Computed values

Formula  Functional  Remark  Segregation energy from the energetically most favorable site in bulk molybdenum (negative if exothermic) [eV]
tungsten migration along a Σ5 [001](210) symmetric tilt grain boundary of bcc-Mo  RPBE  the same calculation in r2SCAN missed its lab check; may depend on the cell's width  -0.01